First-principles data

We ran HSE06 on the (Zr<sub>Al</sub> + Ge<sub>Al</sub>) complex in AlN (charge +1, spin 1/2, about Cs symmetry, nucleus: Al with 4 N at 1.87 to 1.93 Å, 3.0 Å from the atom with the most spin) (remark: this charge is never the stable one) and found that its quadrupole coupling constant C<sub>Q</sub>(²⁷Al) is -3.54 MHz, its EFG asymmetry parameter η is 0.42, its atomic spin population (Voronoi partitioning) is 0.010 electrons, its PAW-sphere s spin population of the atom is 0.002 electrons and its d-orbital spin population in the atom's PAW sphere is 0.004 electrons.